Simulation summary

P at the Mo/α-Al₂O₃ coincidence phase boundary, (110) plane of Mo against the Al-terminated (0001) plane of α-Al₂O₃, energetically preferred site, 0.77 nm² of interface per solute atom, 11:4 surface cells matched at 7.1°, mismatch strain of 2.4% and -3.9% taken up by Al₂O₃ | r2SCAN (remark: an idealized interface, with no sites tried inside the Al2O3) | d_min(P-O) at the P solute 1.65 Å | QTAIM charge of the P solute -0.05 e | Voronoi volume of the P solute 13.2 Å³